V2F7 [Imma, #74] by r2SCAN → density 3.04 g/cm³, energy above competing phases 7 meV/atom, cohesive energy 4.90 eV/atom
CuPt-ordered InSb0.5As0.5 by r2SCAN → density 5.56 g/cm³, energy above competing phases 29 meV/atom, cohesive energy 2.84 eV/atom, states at Fermi level 0.01 per eV per atom
YAgAl2 [Cmcm, #63] by r2SCAN → density 5.28 g/cm³, energy above competing phases 48 meV/atom, cohesive energy 3.97 eV/atom, states at Fermi level 0.39 per eV per atom
Ti4CuO2 [Cmcm, #63] by r2SCAN → density 5.69 g/cm³, energy above competing phases 50 meV/atom, cohesive energy 5.71 eV/atom, states at Fermi level 0.55 per eV per atom
orthorhombic barium hydride by r2SCAN → density 4.17 g/cm³, energy above competing phases -225 meV/atom, cohesive energy 2.87 eV/atom; vs expt.: density = 4.16 g/cm³ (orthorhombic, 298 K)
Pt2AlO6 [P4_2/mnm, #136] by r2SCAN → density 9.32 g/cm³, energy above competing phases -19 meV/atom, cohesive energy 4.91 eV/atom, states at Fermi level 0.37 per eV per atom
Sc5AsTe5 [C2/m, #12] by r²SCAN+rVV10 → density 5.44 g/cm³, energy above competing phases 44 meV/atom, cohesive energy 4.78 eV/atom, states at Fermi level 0.43 per eV per atom
TiNbC2 [R-3m, #166] by r2SCAN → density 6.39 g/cm³, energy above competing phases 7 meV/atom, cohesive energy 7.43 eV/atom, states at Fermi level 0.30 per eV per atom
Sc6GeS3 [P2_1/m, #11] by r2SCAN → density 3.67 g/cm³, energy above competing phases 57 meV/atom, cohesive energy 5.15 eV/atom, states at Fermi level 0.68 per eV per atom
ScTi2Pb [Cmcm, #63] by r2SCAN → density 7.01 g/cm³, energy above competing phases 120 meV/atom, cohesive energy 4.26 eV/atom, states at Fermi level 0.64 per eV per atom
ordered CaTe0.75Se0.25 [P-4m2, #115] by r²SCAN+rVV10 → density 3.56 g/cm³, energy above competing phases 302 meV/atom, cohesive energy 4.11 eV/atom
Bi2TiO5 [Cmc2_1, #36] by r2SCAN → density 7.30 g/cm³, energy above competing phases 13 meV/atom, cohesive energy 4.98 eV/atom
CsCu3TiSe4 [P2_1/m, #11] by r²SCAN+rVV10 → density 5.29 g/cm³, energy above competing phases -10 meV/atom, cohesive energy 4.08 eV/atom
Ba3Zn4 [Immm, #71] by r2SCAN → density 4.84 g/cm³, energy above competing phases 32 meV/atom, cohesive energy 1.89 eV/atom, states at Fermi level 0.75 per eV per atom
ordered Ta2Se0.5S0.5 [P4mm, #99] by vdW-DF-cx → density 13.24 g/cm³, energy above competing phases 20 meV/atom, states at Fermi level 0.60 per eV per atom
Fe2GeO5 [P-1] by r²SCAN+U → density 4.95 g/cm³, energy above competing phases 28 meV/atom